We ran TASK on a Ga vacancy near the interface of pseudomorphic Al0.5Ga0.5N on GaN(0001) (6.0 Å into the Al0.5Ga0.5N from interface 2, the N face, (000-1), of GaN against Al0.5Ga0.5N, at a site bonded to 4 N) (remark: one site in one model; a broken-symmetry spin state; the same calculation in HSE06 missed its lab check) and found that its U_eff = E(q+1) + E(q−1) − 2E(q) at q = 0 is 0.84 eV.
We ran HISS on interstitial O in amorphous In-Ga-Zn oxide (In:Ga:Zn = 3:1:1) (at a site where it rests at charge 0 as a peroxide ion, with O bonded to Zn at 1.96 Å, In at 2.22 Å, In at 2.26 Å, and O bonded to Ga at 2.03 Å, Zn at 2.05 Å, In at 2.59 Å) (remark: a learned potential made the glass; not checked against measurements, and a related check on crystals missed; a single hole may be bound too weakly; one site in one model; a lower form of another sort isn't counted) and found that its correlation energy U including structural relaxation is -0.56 eV.
We ran DD-PBE0 on one N atom replacing one O atom in a-Ga₂O₃ (at an O site originally bonded to Ga at 1.85 Å, Ga at 1.85 Å, Ga at 1.96 Å) (remark: a learned potential made the glass; not checked against measurements, and a related check on crystals missed; a single hole may be bound too weakly; one site in one model) and found that its correlation energy U including structural relaxation is 0.47 eV.
When an interface-adjacent O vacancy for o-Hf₀.₅Zr₀.₅O₂(100) on a-SiO₂ (5.9 Å into the orthorhombic Hf0.5Zr0.5O2 from interface 1, at a site bonded to 1 Hf + 2 Zr) is calculated with HISS (remark: one site in one model; the same calculation in HSE06 missed its lab check), the U_eff = E(q+1) + E(q−1) − 2E(q) at q = +1 is 0.49 eV, the U_eff = E(q+1) + E(q−1) − 2E(q) at q = 0 is 1.06 eV and the U_eff = E(q+1) + E(q−1) − 2E(q) at q = -1 is 0.16 eV.
We ran HSE06 (relaxed in HSE06) on interstitial O in amorphous In-Ga-Zn oxide (In:Ga:Zn = 5:1:6) (at a site where it rests at charge 0 as a peroxide ion, with O bonded to Zn at 2.05 Å, Zn at 2.16 Å, In at 2.22 Å, and O bonded to Zn at 1.94 Å, Zn at 2.24 Å, In at 2.32 Å, Zn at 2.46 Å) (remark: a learned potential made the glass; not checked against measurements, and a related check on crystals missed; one site in one model) and found that its correlation energy U including structural relaxation is -0.99 eV.
We ran HISS on hydrogen interstitial near the heterointerface of an amorphous HfO₂ film on amorphous InGa₃Zn₂O₈ (3.3 Å into the amorphous InGa3Zn2O8 from interface 2, bonded to 1 O at charge +1, bonded to 1 O at charge -1) (remark: one site in one model; includes a wider rearrangement of the stack; the H stays a proton, with its electrons on the stack's own atoms; not converged with the cell's size; a charge may be bound only by the small cell; its depth differs with its charge; the same calculation in HSE06 missed its lab check) and found that its U_eff = E(q+1) + E(q−1) − 2E(q) at q = 0 is -1.54 eV.
When O interstitial in low-density amorphous InGaZnO₄ (5.24 g/cm³) (at a site where it rests at charge 0 as a peroxide ion, with O bonded to Ga at 1.87 Å, Zn at 2.11 Å, and O bonded to Ga at 1.91 Å, In at 2.54 Å) is calculated with HSE06 (remark: a learned potential made the glass; not checked against measurements, and a related check on crystals missed; a single hole may be bound too weakly; one site in one model; a lower form of another sort isn't counted), the correlation energy U including structural relaxation is -0.96 eV.
When a Si dangling bond (backed by two Si and one O) near the interface of Hf0.5Zr0.5O2/SiO2 on Si(001) (0.5 Å into the Si from interface 4, the lower (001) face of Si against SiO2) is calculated with r²SCAN (remark: one site in one model; the same calculation in HSE06 failed its lab check), the U_eff = E(q+1) + E(q−1) − 2E(q) at q = 0 is 0.87 eV.
When one N atom replacing one O atom in amorphous In-Ga-Zn oxide (In:Ga:Zn atomic ratio 5:1:3) (at an O site originally bonded to Zn at 2.06 Å, In at 2.09 Å, In at 2.12 Å, In at 2.46 Å) is calculated with r²SCAN (remark: a learned potential made the glass; not checked against measurements, and a related check on crystals missed; a single hole may be bound too weakly; one site in one model), the correlation energy U including structural relaxation is 0.53 eV.
When an O vacancy near the interface of amorphous SiO2 on amorphous InGaZnO4 (model 2) (5.5 Å into the amorphous InGaZnO4 from interface 2, at a site bonded to 3 Ga + 1 In) is calculated with HSE06 (remark: one site in one model; not converged with the cell's size; a lower structure may be missing; this method missed its lab check), the U_eff = E(q+1) + E(q−1) − 2E(q) at q = +1 is -0.96 eV.
We ran TASK on interstitial H near the interface of HfO2/SiO2 on Si(001) (0.7 Å into the Si from interface 1, the upper (001) face of Si against SiO2, bonded to 2 Si at charge +1, bonded to 1 Si at charge -1) (remark: one site in one model; the same calculation in HSE06 missed its lab check) and found that its U_eff = E(q+1) + E(q−1) − 2E(q) at q = 0 is 0.08 eV.
When O interstitial in 10:1:1 (In:Ga:Zn) amorphous In-Ga-Zn oxide (at a site where it rests at charge 0 as a peroxide ion, with O bonded to In at 2.18 Å, In at 2.26 Å, and O bonded to In at 2.16 Å, In at 2.22 Å) is calculated with HSE06 (remark: a learned potential made the glass; not checked against measurements, and a related check on crystals missed; a single hole may be bound too weakly; one site in one model), the correlation energy U including structural relaxation is -0.65 eV.
When a vacant N site near the interface of SiO₂ on both polar faces of GaN (3.9 Å into the GaN from interface 1, the Ga face, (0001), of GaN against SiO2, at a site bonded to 4 Ga) is calculated with HISS (remark: one site in one model; not converged with the cell's size; the same calculation in HSE06 missed its lab check), the U_eff = E(q+1) + E(q−1) − 2E(q) at q = +2 is -0.08 eV.
We ran HSE06 on one N atom replacing one O atom in amorphous In-Ga-Zn oxide (In:Ga:Zn atomic ratio 1:1:2) (at an O site originally bonded to Ga at 1.90 Å, Zn at 2.08 Å, In at 2.09 Å, Zn at 2.25 Å) (remark: a learned potential made the glass; not checked against measurements, and a related check on crystals missed; a single hole may be bound too weakly; one site in one model) and found that its correlation energy U including structural relaxation is -0.12 eV.
When H interstitial defect in the vicinity of the orthorhombic HfO₂(100)/a-SiO₂ interface (0.8 Å into the amorphous SiO2 from interface 2, bonded to 1 O at charge +1, bonded to 2 Hf at charge -1) is calculated with HSE06 (remark: one site in one model; the H stays a proton, with its electrons on the stack's own atoms; its depth differs with its charge; this method missed its lab check), the U_eff = E(q+1) + E(q−1) − 2E(q) at q = 0 is -3.12 eV.
We ran HSE06 (relaxed in HSE06) on a defect of charge +2 consisting of holes self-trapped as a peroxide in an amorphous oxide of indium, gallium and zinc in the atomic ratio 1:4:1 (on atoms within a few Å of an O site at the top of the valence band, originally bonded to Ga at 1.80 Å, In at 2.07 Å, Zn at 2.09 Å) (remark: a learned potential made the glass; not checked against measurements, and a related check on crystals missed; one site in one model; includes a lasting rearrangement of the glass) and found that its correlation energy U including structural relaxation is -1.10 eV.